{"compound": "CH3CH2CH2CH3* → CH3CH2CH2CH2* + H* on Al/Ru-terminated RuAl(110)", "method": "rev-vdW-DF2", "remark": "not checked against measurements", "reaction energy at infinite separation of the adsorbed species [eV]": -0.14}
{"compound": "a-SiO2 surface with an areal OH density of 4.1 × 10¹⁴ cm⁻²", "system": "reaction O-H* + O-In(OH)2* → (O)2In(OH)* + H2O (condensation; following O-H* + InMe3 → O-InMe2* + CH4 and then O-InMe2* + H2O → O-InMe(OH)* + CH4 and then O-InMe(OH)* + H2O → O-In(OH)2* + CH4; the grafted In is bonded to one O and one OH of the surface), 1.45 nm² cell", "method": "HSE06-D3(BJ)//r2SCAN+rVV10 with a ωB97M-V cluster correction", "remark": "not checked against measurements; one patch of a glass that a learned potential made", "reaction energy to the separated products [eV]": 0.96, "reaction energy to the adsorbed products, before desorption [eV]": 0.09, "gaseous product desorption energy [eV]": 0.88}
{"compound": "surface reaction Ir(cyclo[CCHCHCHCH])_ads → Ir_ads + cyclo[CCHCHCHCH]_ads on Ir(100)", "method": "r2SCAN+rVV10//rev-vdW-DF2", "remark": "this method puts whole depositions too far uphill; an adsorbate's ring lies on the surface, and has nearly left its metal", "reaction energy at infinite separation of the adsorbed species [eV]": 0.31}
{"compound": "reaction Ni(dmap)2* → Ni(CH3N(CH3)CH2C(CH3)O)(dmap)* + H* on Ni/Si-terminated NiSi(010) (axes b < a < c)", "system": "dmap: 1-dimethylamino-2-propoxide", "method": "optB88-vdW//rev-vdW-DF2", "remark": "this method puts whole depositions too far uphill", "reaction energy at infinite separation of the adsorbed species [eV]": -0.17}
{"compound": "(0001) surface of β-Si3N4 terminated by NH2 (6.0 nm⁻²) and NH (6.0 nm⁻²)", "system": "etch step (*N)SiF3 + Cl2(g) → *NCl + SiClF3(g) (Cl2 breaking the last Si-N back bond; once the site has reacted with 2 HF; the site also has a dative bond), 1.50 nm² cell", "method": "rev-vdW-DF2//r2SCAN+rVV10", "remark": "not checked against measurements; other bonds change too; the reference surface relaxed to a lower form", "reaction energy ΔEr (free reactants → free products) [eV]": 0.02}
{"compound": "HI(ads) → H(ads) + I(ads) over Rh(111) at 9.9 nm⁻² CO precoverage", "system": "1.01 nm² cell", "method": "RPBE//rev-vdW-DF2", "remark": "not checked against measurements; the layer rearranges into a higher form than its reference, and a lower one may exist", "reaction energy at infinite separation of the adsorbed species [eV]": -1.17}
{"compound": "the reaction HfH(cyclo[CCHCHCHCH])(Cp)* → HfH(cyclo[CCHCHCHCH])* + (Cp)* on Hf/N-terminated HfN(100)", "method": "rev-vdW-DF2", "remark": "this method puts whole depositions too far uphill", "reaction energy at infinite separation of the adsorbed species [eV]": 0.57}
{"compound": "the reaction Al(dmap)* → Al* + dmap* on Al/Cu-terminated η2-CuAl(001) (axes b < c < a)", "system": "dmap: 1-dimethylamino-2-propoxide", "method": "r2SCAN+rVV10//rev-vdW-DF2", "remark": "this method puts whole depositions too far uphill", "reaction energy at infinite separation of the adsorbed species [eV]": 0.56}
{"compound": "a-La2Si2O7", "system": "reaction Si-O + CH3OH → Si-OCH3 + H-O of one molecule with one Si-O bond, at one 1.64 Å bond picked as typical, with the attacked Si bonded to 4 O, and the leaving O to 1 Si and 2 La at angles of 86° and 165° to the bond", "method": "PBE0-D3(BJ) on r2SCAN+rVV10 geometries", "remark": "the same calculation in r2SCAN+rVV10 missed its lab check on reaction energies; a learned potential made the glass; other bonds change too; the search is unsure in glasses with a metal; the molecule splits at another bond first", "reaction energy relative to the gas-phase molecule and the pristine glass (negative = exothermic) [eV]": 0.81}
{"compound": "InF3(01-12)", "system": "ligand transfer F* + AlCl(CH3)2 → Cl* + AlF(CH3)2, which hands Cl to a top In atom (originally bonded to 6 F; already with 2 Cl in place of as many F), 1.17 nm² cell", "method": "rev-vdW-DF2//r2SCAN+rVV10", "remark": "not checked against measurements; the ligand ends on another atom", "reaction energy ΔE = E(separated products) − E(separated reactants) [eV]": -0.30}
{"compound": "reaction dmap* → CH3CHCH2N(CH3)CH3* + O* on Al/Cu-terminated θ-CuAl2(101)", "system": "dmap: 1-dimethylamino-2-propoxide", "method": "optB88-vdW//rev-vdW-DF2", "remark": "not checked against measurements", "reaction energy at infinite separation of the adsorbed species [eV]": -0.81}
{"compound": "hydroxylated hexagonal La2O3(0001), with 10.0 OH per nm²", "system": "etch step HBr(g) → Br (on 2 La) + H (on 1 OH) (HBr splitting its H-Br bond, starting over La and O), 1.20 nm² cell", "method": "r2SCAN+rVV10", "remark": "not checked against measurements; the surface has many forms, and lower ones may exist; the surface is metastable, as it has a lower form", "energy of reaction (infinitely separated reactants to product) [eV]": -1.80}
{"compound": "a-ZnSnO3", "system": "reaction Sn-O + H2 → Sn-H + H-O of one molecule with one Sn-O bond, at one 2.18 Å bond picked as typical, with the attacked Sn bonded to 6 O, and the leaving O to 1 Zn and 2 Sn at angles of 96° and 118° to the bond", "method": "r2SCAN on r2SCAN+rVV10 geometries", "remark": "the same calculation in r2SCAN+rVV10 missed its lab check on reaction energies; a learned potential made the glass; the search is unsure in glasses with a metal; reducing the cations instead may be far more favourable; the molecule falls apart with no barrier", "reaction energy relative to the gas-phase molecule and the pristine glass (negative = exothermic) [eV]": 1.36}
{"compound": "fluorinated β-Ga2O3(010) (2.9 nm⁻² terminal F, 8.7 nm⁻² bridging F)", "system": "etch step *GaF3 + *O + HF(g) + H2O(g) → *GaF3-F + *O-H + H2O(g) (HF splitting its H-F bond over GaF3 and O, with H2O as the proton's relay), 1.37 nm² cell", "method": "rev-vdW-DF2//r2SCAN+rVV10", "remark": "not checked against measurements; the product is barely a minimum; the surface is metastable, as it has a lower form", "energy change on forming the adsorbed products from the separated reactants [eV]": -1.57, "desorption energy of the gas-phase product [eV]": 0.84}
{"compound": "reaction C6H6* → cyclo[CCHCHCHCHCH]* + H* on Si-terminated tetragonal WSi2(112) precovered with 14.5 Si per nm²", "system": "1.24 nm² cell", "method": "r2SCAN+rVV10//rev-vdW-DF2", "remark": "not checked against measurements; the layer rearranges into a lower form than its reference; an adsorbed state may be short-lived; the surface itself rearranges; the search may have missed a lower arrangement of the layer", "reaction energy at infinite separation of the adsorbed species [eV]": -0.64}
{"compound": "the reaction H2O* + O* → 2 OH* on Si-terminated HfSi(210) (axes b < c < a)", "method": "rev-vdW-DF2", "remark": "not checked against measurements", "reaction energy at infinite separation of the adsorbed species [eV]": 0.20}